First-principles data

## bixbyite indium oxide, point defect As(In), charge +2, on the In site with 6 O at 2.18 Å, atom: In with 6 O at 2.10 to 2.35 Å, 3.3 Å from the defect
r2SCAN ΔSCF results
remark: such values missed their lab check, which had only other elements
In 3d core-level shift relative to the same site in the perfect crystal: 0.84 eV
In 3d XPS chemical shift vs. the mean of all indium sites in the defect-free crystal: 0.86 eV
initial-state contribution to the In 3d core-level shift relative to the same site in the perfect crystal: 0.86 eV
final-state contribution to the In 3d core-level shift relative to the same site in the perfect crystal: -0.02 eV

## methylated amorphous SiO2 as a model for SiOCH, with 2.8 Si–CH3 nm⁻² and 1.4 OH nm⁻², TaCl5 adsorbed, 1.45 nm² surface unit cell
r2SCAN+rVV10 results
remark: not checked against measurements; one patch of a glass that a learned potential made; the slab may have a lower form
molecular adsorption energy (negative if bound): -0.98 eV

## wz-Al0.75Sc0.25N with a cation-site Gd concentration of 4.17%, fully relaxed Al34Sc12Gd2N48 supercell, one special quasi-random structure
HSE06 results
static relative permittivity εr normal to c at constant strain: 9.28
ε33^S (static): 12.39

## clean Ru(0001), ordered monolayer of the phosphonic acid C11H25O3P (R-PO(OH)2 → RPO3H* + ½ H2, R = undecyl), Γ = 3.97 molecules nm⁻², 1/cell
rev-vdW-DF2 results
remark: this kind of calculation missed its lab check; such changes were mostly too negative
work function difference (coated minus uncoated): -2.51 eV

## surface-bound CH3 on the mixed Al/Sc-terminated (111) plane of Al3Sc, 1.16 nm² surface supercell
optB88-vdW//rev-vdW-DF2 results
remark: not checked against measurements
average E_ads at 0.9 adsorbates/nm², negative for exothermic adsorption: -2.14 eV
average E_ads at 3.4 adsorbates/nm², negative for exothermic adsorption: -2.17 eV
average E_ads at 5.2 adsorbates/nm², negative for exothermic adsorption: -2.09 eV
average E_ads at 6.9 adsorbates/nm², negative for exothermic adsorption: -2.05 eV
average E_ads at 8.6 adsorbates/nm², negative for exothermic adsorption: -1.93 eV
average E_ads at 10.3 adsorbates/nm², negative for exothermic adsorption: -1.86 eV

## gas-phase protolysis CoCp(CO)2 + HCl → CoCl(CO)2 + CpH
transition-state theory with Eckart tunneling on r2SCAN-D4//ωB97X-D3(BJ) results
remark: the same calculation in ωB97M-V missed its lab check on rates; needs a change of spin, so may be far slower
log10 k_HPL (triplet pathway, T = 100 °C, k in cm³/molecule/s): -25.1
log10 k_HPL (triplet pathway, T = 200 °C, k in cm³/molecule/s): -22.4
log10 k_HPL (triplet pathway, T = 300 °C, k in cm³/molecule/s): -20.6
log10 k_HPL (triplet pathway, T = 400 °C, k in cm³/molecule/s): -19.3

## surface-bound CH2CHCH2 on the mixed Al/Ni-terminated (110) plane of NiAl, 0.94 nm² surface supercell
rev-vdW-DF2 results
remark: not checked against measurements
adlayer formation energy per adsorbate at 1.1/nm², with gaseous CH4 and H2 as reference states: 2.89 eV
adlayer formation energy per adsorbate at 2.1/nm², with gaseous CH4 and H2 as reference states: 2.97 eV
adlayer formation energy per adsorbate at 3.2/nm², with gaseous CH4 and H2 as reference states: 3.01 eV
adlayer formation energy per adsorbate at 4.3/nm², with gaseous CH4 and H2 as reference states: 3.03 eV
adlayer formation energy per adsorbate at 5.3/nm², with gaseous CH4 and H2 as reference states: 3.31 eV
adlayer formation energy per adsorbate at 8.5/nm², with gaseous CH4 and H2 as reference states: 3.82 eV

## glassy InGaZnO4, Zn atom (neighbours O at 1.92, 1.95 and 2.02 Å; nearest metal In at 2.84 Å; 1.87 Å from the defect) at an O vacancy (charge +1; the missing O was bonded to 3 In and 1 Zn; nearest metals In at 1.8 Å, Zn at 1.9 Å, In at 2.5 Å, In at 2.6 Å and Ga at 3.5 Å)
r2SCAN results
remark: a learned potential made the glass; this form is never the stable one in HSE06
s-orbital spin population in the atom's PAW sphere: 0.025 electrons
on-site p spin magnetisation within the PAW radius: 0.036 electrons
d-projected spin population within the atomic PAW sphere: 0.025 electrons